formula; space group; case; functional; remark; result
F5OZr2; I4/mmm, No. 139; -; SevenNet-l3i5 (machine-learned potential); -; energy of formation -3.5 eV/atom
AgAuTl2Te8; P-1; -; hybrid DFT (HSE06); -; energy of formation 0.0 eV/atom
FeGaHfPd; I-4m2, No. 119; -; DFT (PBEsol); -; "density of states within about 0.4 eV of the Fermi level 0.586 states/eV per atom; shear modulus (Hill average) 53.04 GPa; Young's modulus (Hill average) 144.0 GPa; largest spin moment on one atom 1.371 μB; Poisson's ratio (Hill average) 0.358; longitudinal speed of sound in a polycrystal 4.545 km/s"
Cu4HfMg; F-43m, No. 216; -; DFT (PBEsol); -; energy of formation -0.2 eV/atom
Li4MnPd5; P4/mmm, No. 123; -; DFT (r2SCAN); not the ground state; "spin polarisation near the Fermi level -8.94 %; shear modulus (Hill average) 37.94 GPa; Young's modulus (Hill average) 99.81 GPa; elastic constant C11 121.1 GPa; elastic constant C12 71.32 GPa; elastic constant C13 75.07 GPa"
MnIn12; Im-3; at 2 GPa; LDA (VWN); -; "density of states within about 0.4 eV of the Fermi level 0.525 states/eV per atom; spin polarisation near the Fermi level -19.38 %; largest spin moment on one atom 3.536 μB"
AlC2Nb4Ru; P-6m2, No. 187; -; PET-OMat-S (machine-learned potential); -; bulk modulus 195 GPa
HfN2Zr2; Immm, No. 71; -; hybrid DFT (HSE06); -; bulk modulus 206 GPa
Co2InAg3Au4; Amm2; -; DFT (PBEsol); not the ground state; volume 16 Å³/atom
SrSi4O9; P-6c2; -; evGW@r²SCAN; -; theoretical band gap 7.7 eV
FNS; P-421c, No. 114; at a pressure of 3 GPa; SOGGA11; -; theoretical band gap 3.7 eV
Al6Ni5; Immm, No. 71; (001) plane strained biaxially by +2%; EAM (force field); -; volume 13 Å³/atom